Calculated properties

formula; symmetry; case; functional; remark; incompressibility [GPa]; experiment
Ti₂HfIr₂CoAl₂; P4̄m2, tetragonal; -; PBEsol; -; 189; -
HgInSbSe; R3m, rhombohedral; same cell size and shape as CdInSbSe; SevenNet-l3i5 (machine-learned potential); -; 41; -
Zr₆RuSi₂; P6̄2m, hexagonal; -; r2SCAN; -; 127; -
dimolybdenum nitride; P3̄1m, trigonal; -; r2SCAN; -; 314; Mo2N (phase not stated): bulk modulus = 301 GPa
tetragonal zirconium oxysulfide; -; -; r2SCAN; -; 180; -
AgIn5; P4/mmm; -; PBEsol; -; 50; -
Zr₅IrGa₂; I4/mmm, tetragonal; -; PBEsol; -; 130; -
Sc₂NiAg; P4/mmm, tetragonal; -; SevenNet-0 (machine-learned potential); -; 84; -
Pb₂ZnSnS₄; R3̄m, rhombohedral; -; PBEsol; -; 67; -
Mg3Pt2Cd2; R-3m; on the lattice of Mg3Pt2In2; PBEsol; -; 86; -
ZrTiIr; Imma, orthorhombic; -; PET-MAD-S 1.6 (machine-learned potential); -; 131; -
Zn₃PrBi₂; P3̄m1, trigonal; -; MACE-MPA-0 (machine-learned potential); -; 50; -
Ba₂CaTe₃; P3̄m1, trigonal; -; vdW-DF-cx; -; 34; -
Au₅NiSb; P4/mmm, tetragonal; -; r2SCAN; -; 118; -
V₂GaSi; P6₃/mmc, hexagonal; -; r2SCAN; -; 134; -
Cu₈FeCo; Cmmm, orthorhombic; -; MACE-MPA-0 (machine-learned potential); -; 140; -
VMo₂NbS₈; P2/m, monoclinic; -; PET-OMAD-S (machine-learned potential); -; 92; -
In2Zr2Se3S3; Pm; -; r2SCAN; -; 26; -
TiGeO₄; I4₁/amd, tetragonal; -; r2SCAN; -; 226; -
TaCo; Pm3̄m, cubic; -; PBEsol; not the ground state; 169; -
C₁₆H₈Br₂P₂O₂; P2₁/c, monoclinic; -; rVV10; doubtful: the cells may differ in a second way, such as a distortion that only some of them made, so their differences needn't come from the stated change; 16; -
PtAu₃Pd₃Al; C2/c, monoclinic; -; PET-OMat-S (machine-learned potential); -; 160; -
Mg₂Cd₅O₇; Imm2, orthorhombic; -; PET-OMat-S (machine-learned potential); -; 96; -
ordered Al₀.₅Ga₀.₅Se; Cm, monoclinic; -; rVV10; -; 31; -
Pd₇Cu; Fmmm, orthorhombic; -; GFN1-xTB (tight binding); -; 139; -
RbYIn₂I₆; R3, rhombohedral; -; SevenNet-l3i5 (machine-learned potential); doubtful: it relaxed to a cell whose proportions differ from the given one's by over 8%; 5; -
pyrite iridium diselenide; -; -; PBEsol; -; 153; -
Hf₃RhFe₂Al₃; P6̄2m, hexagonal; -; PBEsol; -; 163; -
FrKNaBi; P3̄m1, trigonal; same cell size and shape as FrKNaSb; HSE06; -; 11; -
W₂RuPt₂Si₄; P3m1, trigonal; -; r2SCAN; -; 197; -
Sc₃AuIn₂; P4/mmm, tetragonal; -; MACE-MPA-0 (machine-learned potential); -; 63; -
CdGa2O4; R3m; -; r2SCAN; -; 177; -